DFT results

As1 H1 Na2 [#107]
functional: DFT (r2SCAN)
calculated band gap: 1.50 eV